Computed values

With r2SCAN+rVV10, we obtain for the 9R Li (0001) surface a workfunction of 3.29 eV. As measured, Li (phase not stated) has a work function of 2.9 eV (polycrystal, flagged as not well substantiated, field emission).
With r2SCAN, we obtain for the Hf<sub>4</sub>ZrN<sub>6</sub> (10-1) surface (C2/m) a workfunction of 2.50 eV.
Calculations on the Ti<sub>5</sub>As<sub>3</sub> (010) surface (Pnma) with r2SCAN yield a workfunction of 4.13 eV.
With r2SCAN, we obtain for the Y<sub>2</sub>Ti<sub>2</sub>Co<sub>15</sub> (10-11) surface (R-3m) a workfunction of 3.74 eV.
Calculations on the Y<sub>3</sub>Au<sub>4</sub>Ga<sub>7</sub> (001) surface (C2/m) with r2SCAN yield a workfunction of 4.24 eV.
With r2SCAN, we obtain for the (110) surface of Pt5Au4 (I4/mmm) a workfunction of 5.50 eV.
With r2SCAN, we obtain for the Hf<sub>4</sub>BN<sub>3</sub> (01-18) surface (R-3m) a workfunction of 2.89 eV.
Calculations on the Sr<sub>2</sub>Rh<sub>3</sub>Zn (11-23) surface (R-3m) with r2SCAN yield a workfunction of 3.05 eV.
With r2SCAN, we obtain for the Ba<sub>7</sub>In<sub>3</sub>O<sub>2</sub> (100) surface (Cmmm) a workfunction of 2.36 eV.
With r2SCAN, we obtain for the B2 IrAl (221) surface (Pm-3m) a workfunction of 4.83 eV.
Calculations on the (210) surface of Tm3PbC (Pm-3m) with r2SCAN yield a workfunction of 3.41 eV.
Calculations on the WAl<sub>5</sub> (11-22) surface (P6<sub>3</sub>22) with r2SCAN yield a workfunction of 4.34 eV.
Calculations on the (02-21) surface of YScO2 (R-3m) with r2SCAN yield a workfunction of 2.63 eV.
With r2SCAN, we obtain for the (112) surface of LaRhGa4 (Cmcm) a workfunction of 3.92 eV.
Calculations on the Li<sub>2</sub>LaNb<sub>2</sub>O<sub>7</sub> (103) surface (I4/mmm) with r2SCAN yield a workfunction of 3.08 eV.
Calculations on the Ta<sub>5</sub>W<sub>4</sub> (211) surface (I4/mmm) with r2SCAN+rVV10 yield a workfunction of 4.41 eV.